Simulation summary

crystal & space group & theory & remark & ΔH_mix relative to Ti₃V₂Si₃ (P63/mcm) and Ti₃W₂Si₃ (P63/mcm) [meV/atom] \\
\hline
Ti3VWSi3 & P6322 & rSCAN & doubtful: it includes the strain energy of another functional's geometry & -15.84 \\